ordered InTe0.5Se0.5 [Cm] (under uniaxial strain of -2.4% in the [100] direction) was studied in PBE+D4, where its electron band mass equals 0.07 m_0.
Within DFT (PBE), LuInGaAlO6 [Cm] (under uniaxial strain of +1.2% in the [010] direction) is found to have a cell parameter a of 12.04 Å, a b-axis length of 3.301 Å, a cell length c of 6.060 Å, a density of 6.700 g/cc, a mean nearest-neighbor separation of 1.940 Å and a minimum distance from Lu to its nearest neighbors of 2.206 Å.